Computed values

Rb₂Pb₂Se₃ [I2₁3, no. 199] was studied in r²SCAN+rVV10, where its net magnetic moment μ equals 0.0 μB/atom. Ag₅Au₂ [C2/c, no. 15] was studied in DFT-r2SCAN, where its net magnetic moment μ equals 0.0 μB/atom.